DFT results

Formula & System & Functional & Remark & Result \\
\hline
one Ta atom on free-standing pristine monolayer 1T-PtSe2 & - & r²SCAN+rVV10 & not checked against measurements & permeation barrier across the sheet, referenced to the landing site 1.25 eV \\
monoclinic ZrO2 & Ga incorporated on the Zr sublattice neighboring a missing O atom (Ga_Zr–v_O), charge -1, on the O site with 3 Zr at 2.05 to 2.16 Å & DFT (r2SCAN) & - & average partial charge from Bader analysis of 2 oxygen atoms 3.8 Å away from the defect center -1.31 e; q_Bader(Zr) for one atom 4.0 Å from the defect center 2.66 e; q_Bader(Zr) for one atom 4.2 Å from the defect center 2.65 e; q_Bader(Zr) for one atom 4.4 Å from the defect center 2.67 e; q_Bader(Zr) for one atom 4.8 Å from the defect center 2.67 e \\